Simulation summary

GW (G0W0 from r2SCAN) gives As(Sb) (next to 2 Al and 2 In) in ordered In0.2Ga0.2Al0.6Sb (space group P1) (1 out of 15) a theoretical widest band gap in the vicinity of the Fermi level of 1.339 eV and a theoretical energy separation between the highest filled and lowest empty states of 1.339 eV.